Computed values

Pd2Pt3Ag [P4/mmm] by r²SCAN -> ωp 6.02 eV, rms band velocity at the Fermi level 4.37 ×10⁵ m/s, resistivity–mean free path product (ρλ) 7.61 ×10⁻¹⁶ Ω m², ωp,min 4.79 eV, maximum Drude plasma frequency 6.55 eV, product of resistivity and electron mean free path along the most favourable axis 6.36 ×10⁻¹⁶ Ω m²
MgZr2Rh2 [P4/mbm] by r²SCAN -> wavelength of the dip in R(λ) 440 nm, reflectivity at the bottom of the spectral dip 45 %
Sr6Sn2Ge [P-62m] by r²SCAN -> Im ε_inter at ħω = 0.5 eV 4.6, Im ε_inter at ħω = 0.75 eV 2.8, Im ε_inter at ħω = 1 eV 3.4, Im ε_inter at ħω = 1.25 eV 7.7, Im ε_inter at ħω = 1.5 eV 13, Im ε_inter at ħω = 2 eV 20
RbC2O2 [C2/m] by r²SCAN -> modulus of elasticity in shear 8.2 GPa, E 22.0 GPa, Poisson ratio (ν) 0.33, ρ 2.87 g/cc, bulk modulus B 18.1 GPa, elastic anisotropy (universal index) 3.2
HfZrO [P3m1] by r²SCAN -> reflectivity for light of wavelength 450 nm 47 %, reflectivity for light of wavelength 550 nm 51 %, reflectivity for light of wavelength 633 nm 52 %, reflectivity for light of wavelength 650 nm 52 %
La4Ni2Zn3 [C2/m] by r²SCAN -> unscreened Drude plasma frequency ħω_p 2.78 eV, minimum principal-axis bare plasma energy ħω_p,min 2.65 eV, lowest plasmon energy 11.89 eV, quasi-static Q_LSPR (−ε1/ε2) at 633 nm 0.24, solar absorptance of an opaque sample 37 %, visible light transmission (VLT) through a 10 nm film 23 %
CsMnZrSe3 [Cmcm] by r2SCAN+rVV10 -> minimum manganese–selenium bond distance d_min 2.46 Å, minimum zirconium–selenium bond distance d_min 2.75 Å, minimum cesium–selenium bond distance d_min 3.57 Å
YRh4GaSn2 [R-3m] by r²SCAN -> DOS(EF) (with SOC) 0.54 per eV per atom
Ba5Ge3F [I4/mcm] by r²SCAN -> avg. Bader vol. (Ba) 30.8 Å3, avg. Bader vol. (Ge) 43.8 Å3, avg. Bader vol. (F) 16.2 Å3
ScMnRu2 [P4/mmm] by r²SCAN -> Im ε_inter at ħω = 3 eV 17, Im ε_inter at ħω = 5 eV 14
LaY2Te3 [P-3m1] by r2SCAN+rVV10 -> wavelength of the dip in R(λ) 470 nm, reflectivity at the bottom of the spectral dip 9 %
Na6VI8 [Fm-3m] by HSE06 -> calculated bandgap 4.0 eV
Nb3AuN [Cmcm] by r²SCAN -> EFG tensor eigenvalue Vzz for N 0.63 ×10²¹ V/m², asymmetry parameter of the electric field gradient at N 0.72, size of the N NMR quadrupolar coupling CQ 0.314 MHz, position of the highest-frequency peak in the nitrogen NQR spectrum 0.292 MHz
BaRh4B4 [P42/n] by r²SCAN -> Im ε_inter at ħω = 3 eV 14, Im ε_inter at ħω = 5 eV 8.1
ZrCu7Ga5 [Imm2] by r²SCAN -> ωp 4.74 eV, rms band velocity at the Fermi level 6.73 ×10⁵ m/s, resistivity–mean free path product (ρλ) 15.4 ×10⁻¹⁶ Ω m², ωp,min 4.35 eV, maximum Drude plasma frequency 5.35 eV, product of resistivity and electron mean free path along the most favourable axis 12.1 ×10⁻¹⁶ Ω m²
TaVPt6 [P4/mmm] by r²SCAN -> perceptual lightness L* 81, redness (a*) 1, b* value -2, C* 2